a collision-limit estimate on r²SCAN-D4//PBE0-D3(BJ) predicts that the gas-phase reaction Cr(CO)5(CNMe) → Cr(CO)4(CNMe) + CO (CNMe: methyl isocyanide) (remark: not checked against measurements) has an upper-bound log10 k(p→∞) at 200 °C, with k in s⁻¹ of -1.7, an upper-bound log10 k(p→∞) at 300 °C, with k in s⁻¹ of 1.9 and an upper-bound log10 k(p→∞) at 400 °C, with k in s⁻¹ of 4.4.
a collision-limit estimate on ωB97M-V//PBE0-D3(BJ) predicts that the gas-phase reaction [AlMe2(OMe)]2 → 2 AlMe2(OMe) (remark: not checked against measurements) has an upper-bound log10 k(p→∞) at 200 °C, with k in s⁻¹ of -5.9, an upper-bound log10 k(p→∞) at 300 °C, with k in s⁻¹ of -1.3 and an upper-bound log10 k(p→∞) at 400 °C, with k in s⁻¹ of 1.9.
a collision-limit estimate on ωB97M-V//PBE0-D3(BJ) gives the gas-phase reaction Ta(SiH3)F4 → TaF4 + SiH3 (remark: not checked against measurements) an upper-bound log10 k(p→∞) at 200 °C, with k in s⁻¹ of -6.8, an upper-bound log10 k(p→∞) at 300 °C, with k in s⁻¹ of -2.5 and an upper-bound log10 k(p→∞) at 400 °C, with k in s⁻¹ of 0.5.
a collision-limit estimate on r²SCAN-D4//PBE0-D3(BJ) predicts that the gas-phase reaction ReCp(CO)2(NCMe) → ReCp(CO)2 + MeCN (NCMe: acetonitrile) (remark: not checked against measurements) has an upper-bound log10 k(p→∞) at 200 °C, with k in s⁻¹ of -2.8 and an upper-bound log10 k(p→∞) at 300 °C, with k in s⁻¹ of 0.8.